Computed values

Compound  Space group  System  Functional  Remark  Result
interstitially incorporated Zn in amorphous AlN  -  charge state 0, averaged over the lowest-energy site in each cell  r2SCAN+rVV10 on r2SCAN geometries  not checked against measurements; a learned potential made the glass  solution energy (against bulk Zn) 1.32 eV; solution energy (against a free Zn atom) -0.36 eV
interstitially incorporated Li in amorphous Al2SiO5  -  charge state 0, averaged over the lowest-energy site in each cell  HSE06 on r2SCAN geometries  not checked against measurements; a learned potential made the glass; charge or spin leaves the guest in some cells; an electronic state is unsure  solution energy (against a free Li atom) -1.78 eV
CuAl2  I4/mcm  Pd on Cu's site  PBEsol on r2SCAN geometries  not checked against measurements  solution energy (against bulk Pd and bulk Cu) -1.15 eV
amorphous sp²-BN  -  one Xe atom, most favorable site in one cell, center to nearest glass atom 2.82 Å before insertion, shortest contact after insertion 3.09 Å for Xe–N  PBE0-D3(BJ) on r2SCAN+rVV10 geometries  not checked against measurements; the glass is a bond-switching model  solution energy (from the free gas, negative if bound) 0.30 eV
titanium disilicide  Fddd  one Cl atom captured by the Ti monovacancy, Cl with 4 Ti and 6 Si neighbors, one Si leaving its site to form the antisite Si_Ti, incl. vacancy formation, μ_Cl from Cl2(g), μ_Ti from pure Ti  PBEsol on rescaled r2SCAN geometries  not checked against measurements  solution energy (without zero-point energy) 4.64 eV; solution energy (with zero-point energy from r2SCAN) 4.66 eV
amorphous SiCN:H with a hydrogen content of 39 at.% (simulation cell Si36N22C28H54)  -  one CO molecule, most favorable site in one cell, center to nearest glass atom 2.78 Å before insertion, shortest contact after insertion 2.69 Å for C–H  PBE0-D3(BJ) on r2SCAN+rVV10 geometries  not checked against measurements; the glass is a bond-switching model; for the intact gas, which may also react with the glass  solution energy (from the free gas, negative if bound) -0.33 eV
P-doped amorphous SiO2 (PSG) with eight Si atoms for every P atom (simulation cell Si32P4O74)  -  one CO2 molecule, most favorable site in one cell, center to nearest glass atom 2.86 Å before insertion, shortest contact after insertion 2.83 Å for C–O  r2SCAN+rVV10  not checked against measurements; the glass is a bond-switching model  solution energy (from the free gas, negative if bound) -0.46 eV; zero-point correction to the solution energy 0.02 eV
niobium trialuminide  I4/mmm  one O atom captured by the Al monovacancy, energetically most favorable Al site, O adjacent to 4 Al and 1 Nb, including the cost of creating the vacancy, relative to gas-phase O2 and elemental Al  RPBE on rescaled r2SCAN geometries  not checked against measurements  solution energy (without zero-point energy) 0.43 eV; solution energy (with zero-point energy from r2SCAN) 0.46 eV
tantalum disilicide  P6222  magnesium on the tantalum site (MgTa), chemical potentials bounded by the elemental phases or spontaneous vacancy formation, competing compounds not considered  optB86b-vdW on r2SCAN geometries  not checked against measurements  solution energy (Ta-rich, Mg from bulk Mg) 2.49 eV; solution energy (Si-rich, Mg from bulk Mg) 1.13 eV
fluorine-doped silicate glass (SiOF) with 7 at% F (Si36F8O68 supercell)  -  one H2O molecule, most favorable site in one cell, center to nearest glass atom 2.63 Å before insertion, shortest contact after insertion 2.01 Å for H–O  r2SCAN on r2SCAN+rVV10 geometries  not checked against measurements; the glass is a bond-switching model  solution energy (from the free gas, negative if bound) -0.37 eV
an extra La atom in amorphous Si3N4  -  charge 0, mean over cells' lowest sites  DD-PBE0 on r2SCAN geometries  not checked against measurements; a learned potential made the glass; the guest binds to a flaw of the glass in some cells; charge or spin leaves the guest in some cells  solution energy (against a free La atom) -5.05 eV
interstitial Ba impurity in hydrogenated silicon carbonitride dielectric (amorphous SiCN:H, [H] = 39 at.%)  -  defect charge +1, EF at mid-gap, mean over cells (lowest-energy site in each)  r2SCAN+rVV10 on r2SCAN geometries  not checked against measurements; the glass is a bond-switching model; charge or spin leaves the guest in some cells; the glass settled further in some cells  solution energy (against bulk Ba) -0.47 eV; solution energy (against a free Ba atom) -2.67 eV
amorphous ZrO2  -  one Ne atom, at one cell's lowest site, centred 2.38 Å from the nearest atom of the undisturbed glass, closest contact Ne to Zr 2.52 Å  r2SCAN on r2SCAN+rVV10 geometries  not checked against measurements; a learned potential made the glass  solution energy (from the free gas, negative if bound) 0.46 eV
tungsten mononitride  Pm-3m  copper interstitial defect (Cu_i)  r2SCAN meta-GGA  not checked against measurements  solution energy (against bulk Cu) 2.47 eV
rhodium monosilicide  Pnma  one O atom captured by the Si monovacancy, O coordinated by 2 Si and 1 Rh, vacancy formation energy included, O referenced to O2 gas and removed Si to elemental Si  r2SCAN+rVV10 on rescaled r2SCAN geometries  not checked against measurements  solution energy (without zero-point energy) 1.56 eV; solution energy (with zero-point energy from r2SCAN) 1.58 eV
wolfram  Pm-3n  F bound to a monovacancy, the lowest of the inequivalent W sites, F next to 3 W, including the vacancy's formation, F taken from F2 gas  r2SCAN+rVV10 on rescaled r2SCAN geometries  not checked against measurements  solution energy (without zero-point energy) 2.45 eV; solution energy (with zero-point energy from r2SCAN) 2.48 eV